First-principles data

r²SCAN gives LaYAu4 (C2/m, No. 12) a ⟨V_Bader⟩(La) of 20.8 Å^3, a ⟨V_Bader⟩(Y) of 14.3 Å^3 and a ⟨V_Bader⟩(Au) of 25.3 Å^3. r²SCAN gives TaGa2 (Cmcm, No. 63) a Ta 5d contribution to N(E_F) in states per eV per Ta atom of 0.66, a Ga 4s contribution to N(E_F) in states per eV per Ga atom of 0.021 and a Ga 4p contribution to N(E_F) in states per eV per Ga atom of 0.11. r²SCAN predicts that HfMnAl2 (P4/mmm, No. 123) has an ε_2^inter(3 eV) of 14 and an ε_2^inter(5 eV) of 9.5. r²SCAN+rVV10 gives CsLiThS3 (Cmcm, No. 63) a nearest-neighbour bond length d(Li–S) of 2.42 angstrom, a nearest-neighbour bond length d(Th–S) of 2.79 angstrom and a nearest-neighbour bond length d(Cs–S) of 3.55 angstrom. r²SCAN predicts that NiPdGe2 (Pmc2_1, No. 26) has a Ni 3d contribution to N(E_F) in states per eV per Ni atom of 0.32, a Pd 4d contribution to N(E_F) in states per eV per Pd atom of 0.17, a Ge 4s contribution to N(E_F) in states per eV per Ge atom of 0.062 and a Ge 4p contribution to N(E_F) in states per eV per Ge atom of 0.22. r²SCAN gives manganese tetraboride (Pnnm, No. 58) a CIE L* of 72, a redness (a*) of 1, a colour coordinate b* of 0.00 and a chroma in the CIE L*a*b* colour space of 1. r²SCAN gives Y5ZrN6 (C2/m, No. 12) a CIE L* of 50, a redness (a*) of -8, a colour coordinate b* of -13 and a chroma in the CIE L*a*b* colour space of 16. r²SCAN+SOC predicts that Co12Pt17 (I-43m, No. 217) has a m_L(Co) with spins along the a direction of 0.030 μB. r²SCAN gives LaTiN2 (P4/nmm, No. 129) a ⟨V_Bader⟩(La) of 21.2 Å^3, a ⟨V_Bader⟩(Ti) of 7.9 Å^3 and a ⟨V_Bader⟩(N) of 14.2 Å^3. r²SCAN+rVV10 predicts that copper ditelluride (P-3m1, No. 164) has an optical reflectivity R at 450 nm of 80 %, an optical reflectivity R at 550 nm of 84 %, an optical reflectivity R at 633 nm of 85 % and an optical reflectivity R at 650 nm of 86 %. r²SCAN+rVV10 predicts that CsHBrCl (Ima2) has an E_f of -1.36 eV per atom. r²SCAN gives ordered Ba0.5Ca0.5Zn5 (Pmmm, No. 47) an electronic density of states at the Fermi level N(E_F) of 0.34 per eV per atom. r²SCAN predicts that Cu3Zn13 (Amm2, No. 38) has an optical reflectivity R at 450 nm of 74 %, an optical reflectivity R at 550 nm of 68 %, an optical reflectivity R at 633 nm of 63 % and an optical reflectivity R at 650 nm of 62 %. r²SCAN+U predicts that ramsdellite manganese dioxide has an electron band mass of 3.10 m_0. r²SCAN+U predicts that Ba6UO8 (Fm-3m, No. 225) has a main component V_zz of the EFG tensor at Ba of 14.2 ×10²¹ V/m², an electric field gradient asymmetry η at the barium nucleus of 0.55, an absolute value of the nuclear quadrupole coupling constant of barium of 81.0 MHz, a highest Ba NQR frequency of 42.5 MHz and a main component V_zz of the EFG tensor at U of 0.00 ×10²¹ V/m². r²SCAN predicts that Zr4Fe7Ge6 (Im-3m, No. 229) has an electronic density of states at the Fermi level N(E_F) of 0.37 per eV per atom.